Computed values

1. wurtzite gallium(III) nitride (P63mc), Cr_Ga defect, charge 0, spin 3/2, about C1 symmetry, nucleus: Cr with 4 N at 1.95 to 1.99 Å, part of the defect and with the most spin: PBEsol on HSE06 geometries spin density integrated over the atom's Voronoi cell 2.594 electrons